| Compound | System | Method | Remark | Result |
|---|---|---|---|---|
| amorphous oxide with a metal composition of In:Ga:Zn = 1:3:2 | O atom (bonded to 2 In, 1 Ga and 1 Zn at 1.93 to 2.20 Å), melt-quench model no. 8, without defects | HSE06 on r2SCAN geometries | such values missed their lab check; a learned potential made the glass | C_Q(¹⁷O) 2.81 MHz |
| amorphous oxide with a metal composition of In:Ga:Zn = 1:4:1 | O atom (bonded to 3 In; 3.13 Å from the defect) at interstitial H (charge +1; as a hydroxyl; nearest metals Zn at 2.4 Å, In at 2.7 Å, In at 2.8 Å, Zn at 2.9 Å and Ga at 3.2 Å) | HSE06 on r2SCAN geometries | such values missed their lab check; a learned potential made the glass; the sign means little, as η is near 1 | C_Q(¹⁷O) 3.66 MHz |
| amorphous In-Ga-Zn oxide (In:Ga:Zn = 3:1:2) | O atom (bonded to 2 In, 1 Ga and 1 Zn; 3.38 Å from the defect) at interstitial H (charge -1; as a hydroxyl; nearest metals Zn at 2.6 Å, In at 2.8 Å, Ga at 2.8 Å, In at 2.8 Å and Zn at 2.9 Å) | r2SCAN | such values missed their lab check; a learned potential made the glass; it may ionize in a larger cell; metals trap two of the electrons, and in HSE06 such forms are almost never as stable as charge +1 | C_Q(¹⁷O) -1.72 MHz; asymmetry η<sub>Q</sub> of the quadrupole coupling tensor 0.52 |
| amorphous Ga-Zn mixed oxide with a molar Ga-to-Zn ratio of 2:1 | O atom (bonded to 2 Ga and 1 Zn; 2.60 Å from the defect) at an O vacancy (charge 0; the missing O was bonded to 2 Ga and 1 Zn; nearest metals Ga at 1.2 Å, Ga at 1.5 Å, Zn at 2.7 Å, Ga at 3.5 Å and Zn at 3.6 Å) | r2SCAN | such values missed their lab check; a learned potential made the glass; includes a lasting rearrangement of the glass | C_Q(¹⁷O) 5.23 MHz; asymmetry η<sub>Q</sub> of the quadrupole coupling tensor 0.46 |